Computed values

Task: estimate the r2SCAN result for SrTiP₂O₈ (space group No. 12).
Answer: hole mass (along b) 1.6 m_e and hole mass (at 18° from [10−1]) 2.1 m_e